First-principles data

Na₂SO₄ (space group Cmcm); r2SCAN meta-GGA; mean vibrational wavenumber of the Na sublattice 180 cm-1; mean vibrational wavenumber of the S sublattice 686 cm-1; mean vibrational wavenumber of the O sublattice 495 cm-1
CdIn4As4S (space group R3m); r2SCAN+rVV10; average phonon wavenumber 151 cm-1; equivalent Debye temperature for the first phonon frequency moment 289 K; largest gap in the phonon spectrum 42 cm-1; zero-point energy correction 28.1 meV/atom; specific heat at constant volume at 298 K 0.261 J/(g K)
Ag₂CuPTe₄ (space group I-4); r2SCAN+rVV10; average phonon wavenumber 125 cm-1; equivalent Debye temperature for the first phonon frequency moment 239 K; largest gap in the phonon spectrum 110 cm-1; zero-point energy correction 23.2 meV/atom; specific heat at constant volume at 298 K 0.233 J/(g K)
Mn₂HfSe₆ (space group C2/m); r2SCAN+rVV10; average phonon wavenumber 157 cm-1; equivalent Debye temperature for the first phonon frequency moment 302 K; largest gap in the phonon spectrum 0 cm-1; zero-point energy correction 29.3 meV/atom; specific heat at constant volume at 298 K 0.279 J/(g K)
Na₂ReO₃ (space group P6₃/mcm); r2SCAN meta-GGA; mean vibrational wavenumber of the Na sublattice 195 cm-1; mean vibrational wavenumber of the Re sublattice 201 cm-1; mean vibrational wavenumber of the O sublattice 434 cm-1
Ba₂BN₂F (space group Pnma); r2SCAN meta-GGA; mean vibrational wavenumber of the Ba sublattice 96 cm-1; mean vibrational wavenumber of the B sublattice 769 cm-1; mean vibrational wavenumber of the N sublattice 447 cm-1; mean vibrational wavenumber of the F sublattice 220 cm-1
Th(AsO₄)F (space group C2/m); r2SCAN meta-GGA; mean vibrational wavenumber of the Th sublattice 128 cm-1; mean vibrational wavenumber of the As sublattice 344 cm-1; mean vibrational wavenumber of the O sublattice 435 cm-1; mean vibrational wavenumber of the F sublattice 255 cm-1
SrAg₂S₂ (space group P-3m1); r2SCAN meta-GGA; mean vibrational wavenumber of the Ag sublattice 65 cm-1; mean vibrational wavenumber of the Sr sublattice 118 cm-1; mean vibrational wavenumber of the S sublattice 210 cm-1
CsVP₂S₇ (space group C2); r2SCAN meta-GGA; mean vibrational wavenumber of the Cs sublattice 45 cm-1; mean vibrational wavenumber of the V sublattice 204 cm-1; mean vibrational wavenumber of the P sublattice 397 cm-1; mean vibrational wavenumber of the S sublattice 243 cm-1
LiLa₄CoO₈ (space group Cmmm); r2SCAN+U; mean vibrational wavenumber of the Li sublattice 427 cm-1; mean vibrational wavenumber of the La sublattice 133 cm-1; mean vibrational wavenumber of the Co sublattice 309 cm-1; mean vibrational wavenumber of the O sublattice 355 cm-1
Mg₃VO₄ (space group P2/c); r2SCAN+U; mean vibrational wavenumber of the Mg sublattice 344 cm-1; mean vibrational wavenumber of the V sublattice 279 cm-1; mean vibrational wavenumber of the O sublattice 446 cm-1
Ti₆C₅ (space group C2/m); r2SCAN meta-GGA; mean vibrational wavenumber of the Ti sublattice 302 cm-1; mean vibrational wavenumber of the C sublattice 587 cm-1
Zn(N₃)₂ (space group C2); r2SCAN meta-GGA; mean vibrational wavenumber of the Zn sublattice 171 cm-1; mean vibrational wavenumber of the N sublattice 650 cm-1
ZnGaAlF₆ (space group P312); r2SCAN meta-GGA; mean vibrational wavenumber of the Zn sublattice 187 cm-1; mean vibrational wavenumber of the Ga sublattice 65 cm-1; mean vibrational wavenumber of the Al sublattice 449 cm-1; mean vibrational wavenumber of the F sublattice 304 cm-1
ZnGa₂Te₃S (space group P1); r2SCAN+rVV10; mean vibrational wavenumber of the Zn sublattice 138 cm-1; mean vibrational wavenumber of the Ga sublattice 167 cm-1; mean vibrational wavenumber of the Te sublattice 112 cm-1; mean vibrational wavenumber of the S sublattice 245 cm-1
SrS3 (space group Aea2); r2SCAN+rVV10; mean vibrational wavenumber of the Sr sublattice 107 cm-1; mean vibrational wavenumber of the S sublattice 224 cm-1